Task: estimate the HSE06 ΔSCF on r²SCAN+rVV10 geometries result for a C atom (in a molecule with no bond to the surface; bonded to H, 2 C and Hf; one of 5 alike) of intact adsorbed HfCp(NMe2)3 on am-SiO2 with a surface concentration of 4.1 Si-CH3 moieties per nm² (coverage 0.69 per nm²) (remark: not checked against measurements; one small patch, and a learned potential made the glass).
Answer: core-level C 1s binding-energy shift (relative to C bonded to H, 2 C and Hf in gaseous HfCp(NMe2)3) -0.76 eV

Q: What does rev-vdW-DF2//r²SCAN+rVV10 give for the reaction [C6H5N]H* + HfCp(NMe2)3 → [C6H5N]Hf(C5H5)(NMe2)2* + HNMe2 (HfCp(NMe2)3 = (cyclopentadienyl)tris(dimethylamido)hafnium) at a full inhibitor layer of aniline (bound by aniline + OH* → C6H6N* + H2O; 4.2 per nm²), less one molecule per cell, on amorphous HfO2 with 6.7 OH per nm² (1.19 nm² cell) (remark: not checked against measurements; one patch of a glass that a learned potential made)?
A: The reaction energy (from the separated reactants to the adsorbed products) is 0.95 eV.

Q: What does harmonic transition-state theory on RPBE//rev-vdW-DF2 give for the reaction Pt(CH3)3(Cp)* → Pt(CH2)(CH3)2(Cp)* + H* on Si-terminated PtSi(011) (axes b < a < c) (remark: the reactant is unbound in this method, so this means little)?
A: The log10 of the forward rate constant in s⁻¹ (200 °C) is -1.1, the log10 of the forward rate constant in s⁻¹ (300 °C) is 1.2 and the log10 of the forward rate constant in s⁻¹ (400 °C) is 2.7.

Task: estimate the transition-state theory on r²SCAN+rVV10 result for the reaction Ru(tmm)(CO)3 → Ru(tmm)(CO)2* + CO (Ru(tmm)(CO)3 = tricarbonyl(trimethylenemethane)ruthenium) on F-terminated TiN(111) (a full F monolayer on the sites of the next N layer) (0.93 nm² cell, gas at 10 Pa) (remark: this method missed its lab check on sticking probabilities; a higher saddle may lie on the way).
Answer: Arrhenius activation energy of the reaction from the adsorbed state (250 °C) 1.91 eV, log10 of the prefactor of the reaction from the adsorbed state in s⁻¹ (250 °C) 14.1, log10 of the rate constant of the reaction from the adsorbed state in s⁻¹ (250 °C) -4.2 and log10 of the reaction probability per collision (250 °C) -18.1

Task: estimate the HSE06 result for single missing O atom in a stack of amorphous Al2O3 between two W(110) electrodes (7.2 Å from the electrode's outer plane at interface 1, in the amorphous Al2O3, at a site bonded to 3 Al, 8.8×10¹³ per cm²) (remark: one site in one model).
Answer: charge state at the electrode's Fermi level 0.00 e and shortest distance across the vacancy, Al-Al 2.74 Å

Q: What does r²SCAN-D4//PBE0-D3(BJ) give for the gas-phase reaction SiMe3(NEt2) + HF → SiMe3F + HNEt2 (remark: not checked against measurements; the barrier from the reactants' complex may be much higher)?
A: The activation enthalpy at 298 K (one step, from separated reactants) is 4.4 kJ/mol.

Task: estimate the LC-ωPBE-D3(BJ)/SMD//B3LYP-D4 result for the Si-C hydrolysis step in acidic wet etching of low-k OSG (modeled by the SiF3-CH3 cluster) with aqueous H3O⁺ (1 further explicit water, etchant at 1 mol/L, associative path) (remark: this method missed its lab check; with so few waters the separated reactants lie too high, so the etchant seems too reactive).
Answer: Gibbs energy barrier at 25 °C (largest rise from the reactants or any minimum reached first) 202.0 kJ/mol and log10 of the Eyring rate per bond in s⁻¹ (25 °C, 1 mol/L of etchant) -22.6

Task: estimate the ωB97M-V/SMD//B3LYP-D4 with no outer waters result for the aqueous conversion of [Mn(HO2)2(H2O2)(OH)(H2O)2] (octahedral, quintet, ligand bound by 2 O and 1 OH, protonated at O ×3 and coordinated O) to [Mn(HO2)3(H2O)2] (square pyramidal, quintet, ligand bound by 3 O, protonated at O ×3) (balanced by liquid water; ligand, in any protonation state: peroxide) (remark: not checked against measurements).
Answer: standard Gibbs energy change at 25 °C -4.5 kJ/mol

Q: What does ωB97X-D3(BJ) give for the transition state of the gas-phase reaction MoH2Cp2 + C6H5OH → MoH(OC6H5)Cp2 + H2 (singlet path; second reactant: a molecular model of a phenolic hydroxyl; surface modeled: an oxidised carbon mask, or a resist)?
A: The Mo-H distance (breaking bond) is 2.35 Å, the Mo-H Mayer bond order (breaking bond) is 0.23, the H-O distance (breaking bond) is 1.71 Å, the H-O Mayer bond order (breaking bond) is 0.06, the Mo-O distance (forming bond) is 2.76 Å and the Mo-O Mayer bond order (forming bond) is 0.22.

Task: estimate the HSE06 (partly with r²SCAN force constants) + T-matrix and Boltzmann transport result for O on Si's site in diamond cubic Si in Fd-3m (neutral, O relaxed off the site, like an interstitial beside a vacancy, 1e20 defects/cm³) (remark: the same calculation in r2SCAN missed its lab check; from a small supercell, whose images affect the defect strongly).
Answer: mean phonon-defect scattering rate from the force-constant change alone (1 THz) 0.93 ns⁻¹, mean phonon-defect scattering rate from the force-constant change alone (1.5 THz) 12 ns⁻¹, mean phonon-defect scattering rate from the force-constant change alone (2 THz) 280 ns⁻¹, mean phonon-defect scattering rate from the force-constant change alone (3 THz) 92 ns⁻¹, mean phonon-defect scattering rate from the force-constant change alone (4 THz) 130 ns⁻¹ and mean phonon-defect scattering rate from the force-constant change alone (6 THz) 150 ns⁻¹

Q: What does DD-r²SCAN give for Nb on the Si site in β-silicon nitride (in its lowest form at each charge) (remark: the supercell may bias an open shell's anisotropy; not checked against measurements)?
A: The slope of the formation energy with tensile biaxial strain in the (001) plane (charge 0) is -204 meV/%, the slope of the formation energy with tensile strain under uniaxial stress along [100] (charge 0, minimum over orientations) is -111 meV/% and the slope of the formation energy with tensile strain under uniaxial stress along [100] (charge 0, maximum over orientations) is -12 meV/%.

Task: estimate the r2SCAN result for C on the O site in corundum (alumina) (charge 0, C2 symmetry, local vibrational mode: the only one) (remark: its lab check passed, but had no case like this; may lie within the host's longitudinal optical band).
Answer: harmonic wavenumber 910 cm-1 and harmonic wavenumber (¹³C in place of ¹²C at the defect's C) 886 cm-1

Task: estimate the rev-vdW-DF2//r²SCAN+rVV10 result for the reaction HfI4 → HfI4* (between the inhibitors) at a full inhibitor layer of 3-hexyne (bound by hexyne → C6H9* + ½ H2; 3.2 per nm²), less one molecule per cell, on bare Ru(0001) (1.57 nm² cell) (remark: not checked against measurements; the inhibitors move aside, over an unknown barrier).
Answer: reaction energy (from the separated reactants to the adsorbed products) -2.70 eV

Task: estimate the r2SCAN result for a Zn atom (bonded to 3 O; to 4 O without the defect; 1.77 Å from the defect) at an O vacancy (charge 0; the missing O was bonded to 2 In and 2 Zn; nearest metals In at 1.4 Å, Zn at 1.8 Å, Zn at 2.6 Å, In at 2.6 Å and Zn at 3.1 Å) in amorphous In-Ga-Zn oxide (In:Ga:Zn = 5:1:3) (remark: such values missed their lab check; a learned potential made the glass).
Answer: quadrupole coupling C_Q of ⁶⁷Zn -6.6 MHz and field-gradient asymmetry η 0.44

Q: What does r2SCAN give for an O atom (bonded to 2 In and 1 Ga; 2.82 Å from the defect) at an O vacancy holding one H (charge +1; as H on metal; the missing O was bonded to 4 In; nearest metals In at 2.0 Å, In at 2.3 Å, In at 2.6 Å, In at 2.6 Å and In at 3.5 Å) in amorphous InGaZnO_x (In/Ga/Zn molar ratio 4/1/1) (remark: such values missed their lab check; a learned potential made the glass)?
A: The quadrupole coupling C_Q of ¹⁷O is 4.64 MHz and the field-gradient asymmetry η is 0.70.

Q: What does DD-RSH-CAM give for As on the C site in 4H-silicon carbide (on the 2b site with 4 Si neighbours at a mean 1.88 Å) (remark: this charge state isn't settled)?
A: The distance from the As atom to its nearest neighbour, Si (charge +1) is 2.19 Å, the displacement of the As atom from the lattice site (charge +1) is 0.01 Å, the distance from the As atom to its nearest neighbour, Si (charge 0) is 2.20 Å and the displacement of the As atom from the lattice site (charge 0) is 0.02 Å.